HfPtGa [P63/mmc] by MACE-MPA-0 (machine-learned potential) → elastic constant C44 39.99 GPa, Poisson's ratio (Hill average) 0.344, longitudinal speed of sound in a polycrystal 3.998 km/s, transverse speed of sound in a polycrystal 1.950 km/s, elastic Debye temperature 252.9 K
cubic zinc oxide [F-43m, no. 216] by PBEsol0 → calculated smallest direct gap 3.069 eV; vs lab value: band gap = 3.27 eV (zinc blende)
GaAl3N3P [Amm2] by DFT (r2SCAN) → volume 12.8 Å³/atom
monoclinic LiPbCl3 [Pm, no. 6] by SevenNet-0 (machine-learned potential) → energy of formation -1.47 eV/atom
rhombohedral ordered ScSi0.5Ge0.5Se3 [R3, no. 146] by r2SCAN+D3(BJ) → energy of formation -1.18 eV/atom
Ag3PdNi [P2/m], at 8 GPa by EAM (force field) (remark: without LO-TO splitting) → top optical phonon 243 cm-1
tetragonal Hf2RuZn [P4/mmm, no. 123] by PET-OMat-S (machine-learned potential) (remark: without LO-TO splitting) → top optical phonon 171 cm-1
monoclinic Sn2BiSbSe5 [Cm, no. 8] by DFT (r2SCAN) → volume 29.5 Å³/atom